Within r2SCAN meta-GGA, V substituting for Mo in β-MoGe2 in I4/mmm (1 in 9) is found to have a substitution energy of 0.04 eV.
A substitutional Ir impurity at the Ru site (IrRu) in Ru₂CoNi₂Al₅ in P4/mmm, tetragonal (1 in 8) was studied in DFT (PBEsol) (remark: doubtful), where its substitution energy equals -0.76 eV.
Within HSE06 hybrid DFT, a substitutional As impurity at the Te site (AsTe) (site 4 of 4) in NbMo₂ReTe₈ in Pmm2, orthorhombic (1 in 32) (remark: doubtful: it includes the strain energy of another functional's geometry) is found to have a substitution energy of 1.00 eV.
Within PET-OMat-S (machine-learned potential), a substitutional Zn impurity at the Ni site (ZnNi) in Pt₅NiP in P4/mmm, tetragonal (1 in 4) is found to have a substitution energy of -1.41 eV.
Within MACE-MPA-0 (machine-learned potential), a substitutional Sb impurity at the Bi site (SbBi) in Nb₅Bi in C2/m, monoclinic (1 in 4) is found to have a substitution energy of -0.94 eV.
Within DFT (PBEsol), a substitutional Cd impurity at the Au site (CdAu) in Au₄Cu₄Ge in I4/mmm, tetragonal (1 in 12) is found to have a substitution energy of 0.00 eV.
A substitutional Cu impurity at the Hg site (CuHg) (next to 3 S and 1 Te) in Cd₂Hg₂S₃Te in Pm, monoclinic (1 in 8) was studied in MACE-MPA-0 (machine-learned potential), where its substitution energy equals 0.11 eV.
P substituting for Si (site 10 of 10) in SnSi10C in Pm (1 in 40) was studied in MACE-MPA-0 (machine-learned potential), where its substitution energy equals -0.49 eV.